Within transition-state theory on optB88-vdW//r2SCAN+rVV10, the reaction C6H6O3P* + H* → PhPO3H2 at a full inhibitor layer of phenylphosphonic acid (bound by PhPO3H2 + OH* → PC6H6O3* + H2O; 3.4 per nm²) on amorphous SiO2 with 4.1 OH per nm² (1.45 nm² cell) (remark: r2SCAN+rVV10 missed its lab check on layers' densities and losses; one patch of a glass that a learned potential made; the slab has a lower form) is found to have a −kB d ln k_des/d(1/T) of the gaseous product at 250 °C of 1.55 eV and a log10 of the rate coefficient for desorption of the gaseous product in s⁻¹ at 250 °C of 4.3. Within transition-state theory on ωB97M-V//r2SCAN+rVV10, the reaction FC6H4NH2* → FC6H4NH2 at a full inhibitor layer of FC6H4NH2 (bound by FC6H4NH2 + OH* → C6H5NF* + H2O; 3.3 per nm²) on OH-terminated amorphous HfO2 (6.7 OH nm⁻²) (in-plane cell area 1.19 nm²) (remark: r2SCAN+rVV10 missed its lab check on layers' densities and losses; one patch of a glass that a learned potential made) is found to have a −kB d ln k_des/d(1/T) of the gaseous product at 250 °C of 1.28 eV and a log10 of the rate coefficient for desorption of the gaseous product in s⁻¹ at 250 °C of 5.7. The reaction N-H* + Ru(EtCp)2 → N-Ru(EtCp)* + EtCpH (Ru(EtCp)2 = bis(ethylcyclopentadienyl)ruthenium) on amorphous Si3N4 slab terminated by F (4.3 per nm²) and NH (4.3 per nm²) (in-plane cell area 1.16 nm², pressure of the gas 10 Pa) was studied in transition-state theory on HSE06-D3(BJ)//r2SCAN+rVV10 (remark: not checked against measurements; its edge-sharing tetrahedra may be unusually reactive; one patch of a glass that a learned potential made; the slab has a lower form), where its −kB d ln k_des/d(1/T) of the gaseous product at 250 °C equals 1.54 eV and its log10 of the rate coefficient for desorption of the gaseous product in s⁻¹ at 250 °C equals 4.7.